Crystal  Space group  System  Theory  Remark  Result  observed
rubidium nickel tribromide  P6$_{3}$/mmc  -  r2SCAN+rVV10  not the ground state  highest spin magnetic moment among all atomic sites 1.539 μ_B  -
UMoB4  Cmmm  -  LDA  doubtful  highest spin magnetic moment among all atomic sites 0.000 μ_B  -
CrLaCl$_{3}$F$_{3}$  Fmm2  -  r2SCAN  -  highest spin magnetic moment among all atomic sites 2.536 μ_B  -
gold  Im-3m  substitutional Co impurity, 6.25% Co  r2SCAN  -  highest spin magnetic moment among all atomic sites 2.115 μ_B  -
magnesium hexafluorostannate  R-3  Sb replacing Sn, 1 in 4  optB86b-vdW  doubtful: differences from other cells or methods may come from unequal k-meshes, smearings or other settings  highest spin magnetic moment among all atomic sites 0.333 μ_B  -
AlTiBr$_{5}$Cl  P1  -  HSE06  -  highest spin magnetic moment among all atomic sites 0.899 μ_B  -
tantalum pentoxide  Cmmm  Ru replacing Ta, 1 in 8  PBEsol+U  doubtful: differences from other cells or methods may come from unequal k-meshes, smearings or other settings  highest spin magnetic moment among all atomic sites 1.683 μ_B  -
sodium terbium sulfide NaTbS$_{2}$  R-3m  -  HISS  -  highest spin magnetic moment among all atomic sites 5.984 μ_B  -
FrScSe2  P63/mmc  Ra substituting for Fr, 1 in 8  HSE06  doubtful  highest spin magnetic moment among all atomic sites 0.027 μ_B  -
alpha-TiCl3  R-3  sheet, 1 layer  r2SCAN+rVV10  -  highest spin magnetic moment among all atomic sites 0.895 μ_B  -
gadolinium aluminate perovskite(100) slab  -  5.3 Å film  EV93  -  highest spin magnetic moment among all atomic sites 6.750 μ_B  -
lanthanum vanadite  -  (100) slab, about 8 Å thick, with S for the outermost O  HSE06  -  highest spin magnetic moment among all atomic sites 1.599 μ_B  -
europium(II) hydride(001) slab  Pnma  3.5 Å film  HSE06  -  highest spin magnetic moment among all atomic sites 6.708 μ_B  -
gadolinium copper antimonide Gd$_{3}$Cu$_{3}$Sb$_{4}$  I-43d  neutral Sb on the Cu site, 40-atom cell  r2SCAN50  -  highest spin magnetic moment among all atomic sites 7.108 μ_B  -
CoCrO4  Cmcm  (110) surface, 13.4 Å film  HSE06  doubtful: two programs disagree under PBEsol  highest spin magnetic moment among all atomic sites 2.717 μ_B  -
diiron carbide  -  (010) slab, about 10 Å thick, with Mn for the outermost Fe  PBEsol  doubtful: differences from other cells or methods may come from unequal k-meshes, smearings or other settings  highest spin magnetic moment among all atomic sites 3.254 μ_B  -
MnTlAsI$_{6}$  P312  -  LDA  -  highest spin magnetic moment among all atomic sites 4.516 μ_B  -
americium(III) chloride(0001) slab  P6$_{3}$/m  8.2 Å film  r2SCAN+SOC  -  highest spin magnetic moment among all atomic sites 5.961 μ_B; magnitude of the largest atomic orbital magnetic moment 1.100 μ_B  -
spinel nickel germanate  -  -  LDA  -  highest spin magnetic moment among all atomic sites 1.528 μ_B  ordered moment 2.2 μB (cubic, for Ni, 4.2 K)
nickel metavanadate  Amm2  -  PBEsol  -  highest spin magnetic moment among all atomic sites 1.493 μ_B  -
CoPt3  Pm-3m  (111) surface, 4.4 Å film  r2SCAN  -  highest spin magnetic moment among all atomic sites 2.378 μ_B  -
chromium gallium nitride Cr$_{2}$GaN  R3m  (11-20) facet, 8.5 Å film  HSE06  doubtful: differences from other cells or methods may come from unequal k-meshes, smearings or other settings  highest spin magnetic moment among all atomic sites 2.574 μ_B  -
OsKOBr$_{4}$  -  Sr replacing K in a sheet, 1 in 4  HSE06  -  highest spin magnetic moment among all atomic sites 0.001 μ_B  -
gadolinium indium oxide Gd$_{3}$InO$_{6}$  R-3  -  N12  -  highest spin magnetic moment among all atomic sites 6.742 μ_B  -